Calculations on MoTaCN [P3m1] (+1.2% shear strain between [0001] and [1-100]) with DFT-PBE yield a mean NN distance of 2.192 angstrom, a d$_{min}$(N–first shell) of 2.205 angstrom and a maximum first-shell bond length around nitrogen of 2.277 angstrom.

Calculations on a sheet of Sb3InSe2Te4 (+1.5% uniaxial strain in its plane, at right angles to a shortest lattice vector, other dimensions held) with DFT-PBE yield a mean NN distance of 2.917 angstrom, a distance between the outermost atomic planes of 6.966 angstrom, a d$_{min}$(Sb–first shell) of 2.880 angstrom and a maximum first-shell bond length around antimony of 3.243 angstrom.

With DFT-PBEsol, we obtain for a two-dimensional (2D) nanosheet of Ge$_{2}$N$_{2}$Te a mean NN distance of 2.115 angstrom, a distance between the outermost atomic planes of 7.132 angstrom, a lattice parameter a of 3.120 angstrom and an avg. NN distance at the N site (3 neighbors) of 1.916 angstrom.

Calculations on a two-dimensional (2D) nanosheet of Zr$_{3}$Se$_{5}$S (on the lattice of Sn3Se5S) with DFT-PBE yield a mean NN distance of 2.652 angstrom, a distance between the outermost atomic planes of 3.131 angstrom and an avg. NN distance at the Zr site (6 neighbors) of 2.693 angstrom.

Calculations on Ni$_{2}$LaSi$_{2}$ [I4/mmm] (on the lattice of LaNi2Ge2) with DFT-PBEsol yield a mean NN distance of 2.529 angstrom and an avg. NN distance at the Si site (5 neighbors) of 2.420 angstrom.

With r2SCAN+D3(BJ), we obtain for Al4Se3S [Cm] (on the lattice of Ga4Se3S) a mean NN distance of 2.393 angstrom and an avg. NN distance at the Al site (4 neighbors) of 2.448 angstrom.

Calculations on Mo$_{2}$W$_{2}$Te$_{5}$SSe$_{2}$ [Cm] (+2.4% biaxial strain in the (100) plane, other dimensions held) with r2SCAN+rVV10 yield a mean NN distance of 2.599 angstrom, a d$_{min}$(Te–first shell) of 2.722 angstrom and a maximum first-shell bond length around tellurium of 2.760 angstrom.

Calculations on Al4P2AsSb [Pmm2] (+2% uniaxial strain along [010], other dimensions held) with DFT-PBEsol yield a mean NN distance of 2.449 angstrom, a d$_{min}$(Al–first shell) of 2.414 angstrom and a maximum first-shell bond length around aluminum of 2.642 angstrom.

Calculations on a two-dimensional (2D) nanosheet of ScSbSeTe$_{2}$ (-0.5% uniaxial strain along a shortest lattice vector) with DFT-PBE yield a mean NN distance of 2.905 angstrom, a distance between the outermost atomic planes of 6.907 angstrom, a d$_{min}$(Sb–first shell) of 2.962 angstrom, a maximum first-shell bond length around antimony of 3.071 angstrom and an in-plane transverse strain of 0.119 %.

With DFT-PBEsol, we obtain for a two-dimensional (2D) nanosheet of Ge a mean NN distance of 2.334 angstrom, a distance between the outermost atomic planes of 0.000 angstrom, a lattice parameter a of 4.043 angstrom and an avg. NN distance at the Ge site (3 neighbors) of 2.334 angstrom.

Calculations on ZnNiTi$_{2}$ [P4/mmm] (on the lattice of Ti2PtZn) with DFT-PBEsol yield a mean NN distance of 2.682 angstrom and an avg. NN distance at the Ni site (14 neighbors) of 2.857 angstrom.

Calculations on a two-dimensional (2D) nanosheet of MoZrS$_{4}$ (+2.4% biaxial strain in its plane) with DFT-PBE yield a mean NN distance of 2.478 angstrom, a distance between the outermost atomic planes of 3.128 angstrom, a d$_{min}$(S–first shell) of 2.455 angstrom and a maximum first-shell bond length around sulfur of 2.657 angstrom.

Calculations on Cu$_{2}$Y$_{3}$ [P6$_{3}$/m] (+3% biaxial strain in the (11-20) plane, other dimensions held) with DFT-PBEsol yield a mean NN distance of 2.795 angstrom, a d$_{min}$(Y–first shell) of 2.874 angstrom and a maximum first-shell bond length around yttrium of 3.718 angstrom.

With DFT-PBE, we obtain for InLa$_{3}$N [Pm$\bar{3}$m] (on the lattice of Gd3InN) a mean NN distance of 2.645 angstrom and an avg. NN distance at the La site (2 neighbors) of 2.443 angstrom.

With DFT-PBEsol, we obtain for MgCd4S5 [I-4m2] (on the lattice of MgCd4Se5) a mean NN distance of 2.617 angstrom and an avg. NN distance at the S site (4 neighbors) of 2.624 angstrom.

With rev-vdW-DF2, we obtain for HfWS$_{2}$Te$_{2}$ [P$\bar{6}$m2] (-3% biaxial strain in the (0001) plane, other dimensions held) a mean NN distance of 2.633 angstrom, a d$_{min}$(Hf–first shell) of 2.535 angstrom and a maximum first-shell bond length around hafnium of 2.535 angstrom.

With DFT-PBEsol, we obtain for ScB4N5 [R3m] (on the lattice of AlB4N5) a mean NN distance of 1.548 angstrom and an avg. NN distance at the Sc site (4 neighbors) of 1.919 angstrom.

Calculations on W$_{2}$NbTaSe$_{8}$ [Pmm2] (+1.6% biaxial strain in the (010) plane, other dimensions held) with rev-vdW-DF2 yield a mean NN distance of 2.583 angstrom, a d$_{min}$(Ta–first shell) of 2.585 angstrom and a maximum first-shell bond length around tantalum of 2.607 angstrom.

Calculations on In$_{2}$LaBO$_{6}$ [R32] (on the lattice of LaGa2BO6) with DFT-PBE yield a mean NN distance of 1.794 angstrom and an avg. NN distance at the In site (3 neighbors) of 2.033 angstrom.

With DFT-r2SCAN, we obtain for Nb$_{2}$LiO$_{5}$ [Cmmm] (+2.25% uniaxial strain along [010], other dimensions held) a mean NN distance of 2.078 angstrom, a d$_{min}$(Li–first shell) of 2.788 angstrom and a maximum first-shell bond length around lithium of 2.869 angstrom.

With DFT (LDA), we obtain for CoWAs [P4/nmm] (on the lattice of MnCoAs) a mean NN distance of 2.286 angstrom and an avg. NN distance at the W site (9 neighbors) of 2.621 angstrom.

Calculations on ordered AlSe$_{0.625}$S$_{0.375}$ [Pm] (+2.4% biaxial strain in the (001) plane, other dimensions held) with PBE+D3(BJ) yield a mean NN distance of 2.400 angstrom, a d$_{min}$(Al–first shell) of 2.347 angstrom and a maximum first-shell bond length around aluminum of 2.570 angstrom.

Calculations on TiSnS$_{2}$Se$_{2}$ [P2/m] (on the lattice of SnHfS2Se2) with PBE+D3(BJ) yield a mean NN distance of 2.528 angstrom and an avg. NN distance at the Ti site (6 neighbors) of 2.553 angstrom.

With DFT-PBE, we obtain for Fe$_{6}$ZrSi$_{6}$ [Cmmm] (+2.25% uniaxial strain along [1-100], other dimensions held) (remark: doubtful) a mean NN distance of 2.432 angstrom, a d$_{min}$(Fe–first shell) of 2.407 angstrom and a maximum first-shell bond length around iron of 2.598 angstrom.